DFT results

crystal & system & theory & remark & result & measured \\
\hline
amorphous Si3N4 with 4.3 NH2 and 4.3 NH per nm² & band of the symmetric N-H stretch of NH2 bonded to Si (3 modes per cell), 1.2 nm² cell & rev-vdW-DF2 & such values missed their lab check in r2SCAN+rVV10; one small patch, and a learned potential made the glass & intensity-weighted band centre (harmonic) 3380 1/cm & - \\
HNMe2 adsorbed on α-cristobalite SiO2(101) with 4.9 F per nm² & coverage 0.61 per nm², intact & HSE06-D3//r2SCAN+rVV10 & not checked against measurements & adsorption energy (negative if bound) -0.63 eV & - \\
underdense amorphous InGaZnO$_4$ of density 5.53 g/cm³ & O atom (neighbours Zn at 1.93 Å (which has 4 O), Zn at 2.01 Å (4 O), In at 2.17 Å (5 O), In at 2.43 Å (5 O)), melt-quench model no. 1, without defects & LAK ΔSCF on r2SCAN geometries & not checked against measurements; a learned potential made the glass & O 1s XPS binding energy shift vs. the mean over O atoms in the defect-free film 0.07 eV & - \\
Si & - & PBEsol (partly with r2SCAN force constants) + Boltzmann transport (3- and 4-phonon and isotope scattering) & only informally compared with measurements & 200 K lattice thermal conductivity 237 W/(m·K); 300 K lattice thermal conductivity 131 W/(m·K); 400 K lattice thermal conductivity 90.0 W/(m·K); 600 K lattice thermal conductivity 54.5 W/(m·K) & thermal conductivity = 1.5 W/(cm K) (diamond) \\
gaseous acac & name: the neutral radical of the acetylacetonato ligand & ωB97M-V//ωB97X-D3(BJ) & - & adiabatic electron affinity 2.71 eV & - \\
reaction MoCp2* → Mo(cyclo[CCHCHCHCH])(Cp)* + H* on Mo(111) & - & harmonic transition-state theory on r2SCAN+rVV10//rev-vdW-DF2 & the same calculation in rev-vdW-DF2 missed its lab check on barriers & log10 of the forward rate constant in s⁻¹ at 200 °C 6.5; log10 of the forward rate constant in s⁻¹ at 300 °C 7.7; log10 of the forward rate constant in s⁻¹ at 400 °C 8.6; log10 of the reverse rate constant in s⁻¹ at 300 °C, per site at unit coverages 4.7 & - \\
monoclinic HfO$_2$($\bar{1}$11) hydroxylated with 2.3 terminal OH, 2.3 bridging OH and 2.3 H$_2$O per nm² & etch step *Hf + *OH + HF(g) + NH3(g) → *Hf-F + H2O(g) + NH3(g) (HF turning OH into H2O, with NH3 as the proton's relay), cell area 1.31 nm² & RPBE//r2SCAN+rVV10 & not checked against measurements & initial-state coadsorption energy E$_{coads}$ for both molecules (negative values indicate binding) -1.05 eV; net reaction energy including product desorption, relative to the separated reactants -0.44 eV; ΔE (separated reactants → separated products, best site) -0.57 eV & - \\
bare Ru(0001) & C atom (in C2H5; bonded to 2 H and C, and to 3 Ru of the surface) of the adsorbed product of the step ZnEt2 → ZnEt* + Et*, coverage 0.99 per nm² & PBEsol ΔSCF on r2SCAN+rVV10 geometries & its lab check passed, but had no case like this; the product may have lower forms & E$_B$(C 1s) (E$_F$ = 0, calibrated to one experimental line) 284.53 eV & - \\